Computed values

DFT (PBEsol) gives the (101) surface of As₂MgZr₂ [#127] (12.8 Å film) a density of states within about 0.2 eV of the Fermi level of 0.613 states/eV per atom.
r²SCAN+D3(BJ)-ATM gives substitutional Ti on the Sn site in Ba₃O₉ScSn₂ [#164] (1 in 6) a density of states within about 0.4 eV of the Fermi level of 0.531 states/eV per atom, a spin polarisation near the Fermi level of -37.51 %, a net spin moment of the cell of 2.918 μB and a largest spin moment on one atom of 0.162 μB.
DFT (PBEsol) predicts that AlGa₄NP₄ [#8] has a calculated band gap of 0.2 eV.
MS0 predicts that the (110) surface of MoW₅ [#123] (8.9 Å film) has a work function of 4.9 eV.
PET-OMat-S (machine-learned potential) gives the (101) surface of Ca3Ag2 [P4/mbm] (11.4 Å film) a surface energy of 0.6 J/m2.
hybrid DFT (HSE06) predicts that AlGaIn₂Te₄ [#5] has a calculated smallest direct gap of 1.168 eV and a hole mass (harmonic mean over directions) of 0.665 m_e.
optB88-vdW gives the (110) surface of RhSr₂ [#225] (10.2 Å film) (remark: doubtful: it includes the strain energy of another functional's geometry) a surface energy of 0.8 J/m2.
r²SCAN+rVV10 predicts that the (100) surface of AlB₅N₆ [#5] (4.0 Å film) has a calculated smallest direct gap of 0.970 eV.
hybrid DFT (HSE06) predicts that the (100) surface of Ga₂InSn [#129] (4.9 Å film) has a work function of 4.4 eV.
DFT (PBEsol) predicts that the (010) surface of Nb₂Te₃ [#12] (3.6 Å film) has an ionization energy of 4.7 eV.
DFT (LDA) gives the (100) surface of CoIr₂Mn [#119] (7.3 Å film) a density of states within about 0.2 eV of the Fermi level of 1.320 states/eV per atom, a spin polarisation near the Fermi level of 4.85 % and a largest spin moment on one atom of 3.615 μB.
DFT (PBEsol) gives the (110) surface of TiFeCoSn [F-43m] (8.5 Å film) (remark: doubtful) a net moment of 0.0 μB/atom.
DFT (PBEsol) gives the (101̄0) surface of Co₂Ga₂Ge [#164] (3.4 Å film) a work function of 4.6 eV.
DFT (LDA) predicts that CrIn₂Se₄ [#74] has a density of states within about 0.4 eV of the Fermi level of 0.321 states/eV per atom, a spin polarisation near the Fermi level of 23.01 % and a largest spin moment on one atom of 3.672 μB.
DFT (PBEsol) gives AsBi₃Hf₄Sc₄ [#107] a volume of 22 Å³/atom.
PET-OMat-S (machine-learned potential) gives substitutional Sb on the Si site in C₂SiTi₂W [#194] (1 in 8) a substitution energy of 0.7 eV.
r²SCAN+SOC predicts that substitutional W on the Nb site in Mo₄Nb₃ [#148] (1 in 12) has a density of states within about 0.4 eV of the Fermi level of 0.559 states/eV per atom.
vdW-DF2 predicts that Y3Mn3S8 [R-3m] (remark: not the ground state) has a density of states within about 0.4 eV of the Fermi level of 0.184 states/eV per atom, a spin polarisation near the Fermi level of 81.34 % and a largest spin moment on one atom of 4.399 μB.
DFT (r2SCAN) gives the (112̄0) surface of CHf₂Se [#194] (8.5 Å film) a surface energy of 2.2 J/m2.
mBEEF gives the neutral Li vacancy in LiO₆Ti₃ [#146] (40-atom cell, from the pure elements) (remark: doubtful: it includes the strain energy of another functional's geometry) a defect formation energy of 2.1 eV.
PET-OMAD-S (machine-learned potential) gives TiWB2 [Pmc21] an energy of formation of -0.8 eV/atom.
r²SCAN+rVV10 predicts that the (001) surface of MnTiF₆ (manganese fluorotitanate) [#225] (7.9 Å film) has an electron affinity of 5.1 eV.
HSE03 predicts that Cr₄FeNb₅ [#123] has a calculated band gap of 0.0 eV.
HLE16 gives Br₆HfV [#162] a largest spin moment on one atom of 2.923 μB.